| Compound | Space group | Case | Method | Result |
|---|---|---|---|---|
| TiNiGe | Pnma, #62 | - | r2SCAN meta-GGA | volume 14 Å³ per atom |
| 1T-VS<sub>2</sub> | P-3m1, #164 | shear strain of +1.12% between the [11-20] and [0001] directions | r2SCAN+D3(BJ) | mean distance to the nearest neighbour 2.351 Å; shortest distance from S to its first shell of neighbours 2.351 Å; longest distance from S to its first shell of neighbours 2.353 Å |